First-principles data

Within r2SCAN meta-GGA, FeO$_8$RbSe$_2$ (space group C2/m) is found to have a theoretical energy gap of 2.08 eV.
Cr2IrN (space group P-3m1) was studied in r2SCAN meta-GGA, where its cell volume per atom equals 11.0 Å3/atom.
Within r2SCAN meta-GGA, AsCs$_2$LiO$_4$ (space group Cmc2$_1$) is found to have an E$_{form}$ of -1.94 eV atom⁻¹.
Within HSE06 hybrid DFT, LiSrAs (space group P63/mmc) is found to have a theoretical smallest direct band-gap energy E$_g$,dir of 1.95 eV.
hafnium lead carbide MAX phase was studied in r2SCAN meta-GGA, where its cell volume per atom equals 17.9 Å3/atom.
Na3La3Mo20S46 (space group P1) (compare: mixture) was studied in PBEsol against the same mixture, where its formation energy with respect to competing phases (PBEsol) equals 31 meV per atom.
Within r2SCAN meta-GGA, H$_6$PtSr$_2$ (space group Cmce) is found to have a ρ of 5.75 g cm⁻³, a decomposition energy (negative if stable) of -30 meV per atom and an atomisation energy per atom of 3.26 eV atom⁻¹.
Within r2SCAN meta-GGA, BaO$_5$Yb$_4$ (space group R$\bar{3}$m) is found to have an E$_{form}$ of -3.09 eV atom⁻¹.